Calculated properties

## trigonal BaSi2 (space group P-3m1), (11-20) surface, 4.1 Å film
r2SCAN results
remark: doubtful
D(E) averaged from about 0.2 eV below to about 0.2 eV above EF: 0.239 states/eV per atom

## Li4Ge2Se5S (space group P1)
PET-MAD-S 1.6 (machine-learned potential) results
arithmetic mean of the Voigt and Reuss shear moduli: 14.06 GPa
VRH-averaged elastic modulus E: 36.60 GPa
highest zone-center phonon frequency of the computed cell: 391.1 cm^-1
enthalpy of mixing ΔH_mix from the Cc end members Li2GeS3 and Li2GeSe3: 10.79 meV per atom